Simulation summary

[PBE0-D3(BJ)] gas-phase reaction AgCl → Ag + Cl: Ag-Cl distance to the leaving ligand in the reactant = 2.289 Å, total Wiberg-Mayer bond order to the leaving ligand = 0.68, relaxed force constant of the bond that breaks = 175 N/m, Bader charge on the leaving ligand in the reactant = -0.56 e, electronic dissociation energy to unrelaxed fragments = 307 kJ/mol